Calculated properties

r2SCAN+rVV10//rev-vdW-DF2 run on elementary step Al(CH₃)I* → AlI* + CH₃* over Al/Cu-terminated η2-CuAl(001) with lattice axes ordered b < c < a (remark: this method puts whole depositions too far uphill) finished: ΔE_rxn (species adsorbed separately) = 0.03 eV
r2SCAN+rVV10 run on unpassivated silicon (100) in the p(2×2) tilted-dimer structure, I atom (bonded to Ti) of intact adsorbed TiI4, adsorption density 0.85 nm⁻² (remark: at best metastable, as a reacted form is lower) finished: bonded I–Ti distance = 2.63 Å, z − z(top heavy atom of the adsorbate-free surface) = 4.7 Å
HSE06-D3(BJ)//r2SCAN+rVV10 run on InN(0001) with co-adsorbed H on surrounding sites, reaction H2O(g) + C2H5* → OH* + C2H6(g) (exchange with a surface group; the molecule's H atom bonds to the surface group's C atom, and the rest of the molecule stays on the surface) at a surface In atom, 75% H coverage of the top-layer atoms, H bonded to a neighbouring In, lateral cell area 1.30 nm² (remark: not checked against measurements) finished: barrier height referenced to the adsorbed state = 0.95 eV, ETS relative to separated reactants = -0.16 eV, energy barrier of the reverse surface reaction, from adsorbed products = 0.87 eV
HSE06-D3(BJ)//r2SCAN+rVV10 run on α-cristobalite SiO2(101) with 4.9 single silanols per nm², reaction O-Mo(NtBu)2(NMe2)* + H2O → O-Mo(NtBu)(NHtBu)(NMe2)(OH)* (addition across a double bond; following O-H* + Mo(NtBu)2(NMe2)2 → O-Mo(NtBu)2(NMe2)* + HNMe2; the grafted Mo is bonded to one O of the surface), 1.63 nm² cell (remark: not checked against measurements) finished: precursor-state adsorption energy before reaction (negative = bound) = -0.72 eV, reaction energy ΔE, separated reactants → product = -0.37 eV, best-site reaction energy, separated reactants to product (best of the sites found) = -0.55 eV
ωB97M-V//ωB97X-D3(BJ) run on gas-phase formation of NbH₂F₃ and HF from NbHF₄ and H₂ by protonolysis finished: κ_Eckart (highest TS, 100 °C) = 1, κ_Eckart (highest TS, 200 °C) = 1, κ_Eckart (highest TS, 300 °C) = 1, κ_Eckart (highest TS, 400 °C) = 1
r2SCAN ΔSCF run on amorphous indium gallium zinc oxide with an atomic ratio of In:Ga:Zn = 1:3:2, O atom (neighbours Ga at 1.86 Å (which has 4 O), Ga at 2.04 Å (5 O), Zn at 2.14 Å (5 O), In at 2.41 Å (6 O); 2.33 Å from the defect) at an O vacancy (charge +2; the missing O was bonded to 2 Ga and 1 Zn; nearest metals Ga at 2.0 Å, Zn at 2.2 Å, Ga at 2.2 Å, Ga at 2.9 Å and Ga at 2.9 Å) (remark: not checked against measurements; a learned potential made the glass; without the cell's charged background, about 0.2 eV higher per unit of positive charge) finished: O 1s BE shift vs. mean O BE of the defect-free film = 0.50 eV
LC-ωPBE-D3(BJ)/SMD//B3LYP-D4 run on reaction of the SiGe model cluster Ge(SiH₃)₃-SiH₃ with OH⁻ and N(CH₃)₄⁺ in water that breaks the Ge–Si bond, explicit solvation by 3 extra waters, 1 molar etchant in preassociated form, direct channel, not via an adduct (remark: this method missed its lab check; ωB97M-V's barriers for Ge and SiGe are far above those from measured etch rates) finished: ΔG‡(25 °C, largest rise from reactants or any earlier minimum) = 137.3 kJ/mol, log10 of the pseudo-first-order Eyring rate constant per bond in s⁻¹ at 25 °C and 1 mol/L preassociated etchant = -11.3
r2SCAN + harmonic transition-state theory run on Si3≡Si• dangling bond near the HfSiO₄/Si(001) interface, 0.5 Å into the Si from interface 2, the lower (001) face of Si against HfSiO4, total charge 0, reaction: Si• + H2O → Si-OH + H (remark: one path at one site in one model; the released atom ends up bonded, not free; an end point may not be fully relaxed; more than one step, with one saddle converged; the path dips below its start; only H's modes are counted; no tunnelling; not checked against measurements) finished: ratio of forward rate constants for H and D, kf(H)/kf(D), at 125 °C = 8.7, ratio of forward rate constants for H and D, kf(H)/kf(D), at 400 °C = 3.4
DD-RSH-CAM run on CuAu-ordered GaAlAs₂, strontium-for-aluminum substitution, alloy with ordered site occupancies finished: dNN(Sr–As) at q = +1 = 2.92 Å, off-centre displacement of the Sr atom at charge +1 = 0.84 Å, dNN(Sr–As) at q = 0 = 2.83 Å, off-centre displacement of the Sr atom at charge 0 = 0.71 Å, dNN(Sr–As) at q = -1 = 2.88 Å, off-centre displacement of the Sr atom at charge -1 = 0.61 Å
HSE06 run on HfZrO₄ (Pc), oxygen vacancy adjacent to a magnesium-for-hafnium substitution, 2Hf+1Zr-coordinated O site (mean 2.11 Å), net spin polarization 1 μB in the +1 charge state and 0 μB in the 0 charge state (remark: one charge is never the lowest (negative U); the host itself traps this carrier about as well) finished: transition level ε(0/+) measured from the VBM = 0.73 eV, transition level ε(0/+) measured down from the CBM = 4.89 eV
harmonic transition-state theory on optB88-vdW//rev-vdW-DF2 run on reaction Mo(N(CH3)2)3(NH2)* + H* → Mo(N(CH3)2)2(NH2)* + HN(CH3)2* on Mo/N-terminated β-Mo2N(001) (remark: the same calculation in rev-vdW-DF2 missed its lab check on barriers; the saddle is only one stage's, and another may be higher; DFT didn't follow the whole path) finished: log10(kf/s⁻¹) at 200 °C, per site at unit coverages = -6.1, log10(kf/s⁻¹) at 300 °C, per site at unit coverages = -2.7, log10(kf/s⁻¹) at 400 °C, per site at unit coverages = -0.4, log10 of the site-normalized backward rate constant in s⁻¹ at unit coverages, 300 °C = -3.8
r2SCAN+rVV10 on rev-vdW-DF2 geometries run on pristine Ni(111), ordered monolayer of the carboxylic acid C7HF5O2 (R-COOH → RCOO* + ½ H2, R = pentafluorophenyl), 1-molecule cell, 2.75 molecules/nm² (remark: not checked against measurements; uncertain by about 0.2 μB) finished: FM slab spin moment difference, coated minus uncoated = 0.5 μB per molecule
DD-r2SCAN + one-dimensional multiphonon theory with HSE06 coupling run on baddeleyite-type HfO₂, oxygen vacancy adjacent to a tungsten-for-hafnium substitution, O site with 3 Hf ligands, mean bond length 2.08 Å, net spin moment 1 μB when the charge is +3 and 2 μB when it is +2 (remark: the spin is unsure; the pair isn't bound at some charges; from an extrapolated curve; other routes probably dominate; such values missed their lab check badly, and real capture can be far faster) finished: electron-capture cross section of the +3 charge state at 300 K, direct multiphonon process = 4.6e-24 cm²
B3LYP-D4/C-PCM run on fifth transition state in the aqueous cleavage of the Si-N bond of Si(NH2)2(OH)-NHSiH3 (a cluster model of silicon nitride) by HF, 2 further explicit waters, etchant at 1 mol/L, associative path; at this point: H transfer finished: silicon–nitrogen separation along the bond to the leaving group = 1.915 Å, imaginary frequency magnitude = 562 1/cm
harmonic transition-state theory on optB88-vdW//rev-vdW-DF2 run on the reaction AlH3(N(CH3)3)* → AlH2(N(CH3)3)* + H* on Al/Sc-terminated Al3Sc(111) precovered with 5.2 I per nm², 1.16 nm² cell (remark: the same calculation in rev-vdW-DF2 missed its lab check on clean surfaces' barriers; may be too fast, as any rise to the separated fragments isn't counted) finished: log10 of the reactive sticking coefficient at 300 °C, neglecting site blocking by the layer = 0.0
HSE06 ΔSCF on r2SCAN+rVV10 geometries run on bare diamond(100), with symmetric dimers (2×1), O atom (bonded to Mo) of intact adsorbed MoO2Cl2, coverage 0.99 per nm² (remark: not checked against measurements; partly dissociated, with a bond stretched by over 18%; less sure, as electrons probably drifted into a level that the hole pulls down) finished: O 1s XPS chemical shift referenced to the O atom bonded to Mo in the free MoO₂Cl₂ molecule = -1.83 eV
LAK on r2SCAN geometries run on amorphous indium gallium zinc oxide with an atomic ratio of In:Ga:Zn = 1:2:1, H atom (neighbours Ga at 1.66 Å (which has 4 O), Zn at 1.78 Å (3 O); nearest O at 2.89 and 2.92 Å) at an O vacancy holding one H (charge +1; as H on metal; the missing O was bonded to 1 In, 1 Ga and 1 Zn; nearest metals Zn at 2.0 Å, Ga at 2.0 Å, In at 2.9 Å, Ga at 3.1 Å and Ga at 3.2 Å) (remark: such values missed their lab check, which had only other elements; a learned potential made the glass) finished: ²H quadrupole coupling constant C_Q = 0.069 MHz, EFG asymmetry parameter η = 0.27
optB88-vdW//rev-vdW-DF2 run on Rh(cod)Cp adsorbed on Rh(111) precovered with 7.6 CO per nm², 1.57 nm² cell, cod: 1,5-cyclooctadiene (remark: the same calculation in rev-vdW-DF2 missed its lab check on clean surfaces) finished: formation energy (against Rh(cod)Cp(g)) = -2.47 eV, change in adsorption energy relative to the clean surface (positive = weaker binding) = -0.97 eV
r2SCAN on HSE06 geometries run on rutile TiO₂ (P4₂/mnm), rhodium-for-titanium substitution, charge 0, spin 1/2, about C2h symmetry, nucleus: Rh with 6 O at 1.95 to 2.00 Å, part of the defect and with the most spin (remark: transition-metal guests' couplings missed their lab check; the orbital term is left out, and may be large) finished: A_iso(¹⁰³Rh) = 37.9 MHz, anisotropic ¹⁰³Rh hyperfine constant b (A∥ = a + 2b) = 18.1 MHz
DD-r2SCAN run on c-In₂O₃, nitrogen-for-oxygen substitution, M_tot = 0 μ_B at q = +1, M_tot = 1 μ_B at q = 0 (remark: one charge is never the lowest (negative U)) finished: transition level ε(0/+) measured from the VBM = 1.66 eV, transition level ε(0/+) measured down from the CBM = 1.86 eV
DD-PBE0 on HSE06 geometries run on wurtzite AlN (P6₃mc), yttrium-for-aluminum substitution adjacent to a hafnium-for-aluminum substitution, charge state -1, S = 1, approximately Cs symmetry finished: net spin magnetization summed over all Al sites = 0.45 electrons, net spin magnetization summed over all Hf sites = 0.65 electrons, net spin magnetization summed over all N sites = 0.54 electrons, net spin magnetization summed over all Y sites = 0.36 electrons
ωB97M-V/SMD//B3LYP-D4 run on the aqueous cleavage of the Si-N bond of Si(OH)3-NHSiH3 (a cluster model of silicon nitride) by acid hydrolysis with H3O⁺, no further explicit waters, etchant at 1 mol/L, associative path (remark: this method missed its lab check; with so few waters the barrier may be far off; ωB97M-V's Si-N barriers are far below those from measured etch rates) finished: ΔG‡(25 °C, largest rise from reactants or any earlier minimum) = 52.8 kJ/mol, log10 of the reaction rate per bond in 1/s from the Eyring equation at 25 °C with 1 M etchant = 3.5, base-10 logarithm of the second-order rate constant per bond in L/(mol·s) from the Eyring equation at 25 °C and infinite dilution = 8.8
r2SCAN run on Cu₂Al₃ (P3̄m1), isolated [101̄0] wire in vacuum, 0.74 nm in diameter,, longitudinal transport at 300 K, one 21-atom Al₁₃Cu₈ unit per period, from projections onto atom-centered spheres (remark: partly reconstructed from the ideal cut) finished: fraction of the ballistic conductance carried by undercoordinated atoms = 84.0 %
ωB97M-V//ωB97X-D3(BJ) run on RuOF₄ + SiCl₄ → RuOClF₃ + SiCl₃F (gas-phase ligand exchange) (remark: not checked against measurements) finished: H(TS) − H(separated reactants) at 298 K on the singlet (S = 0) surface = 55.9 kJ/mol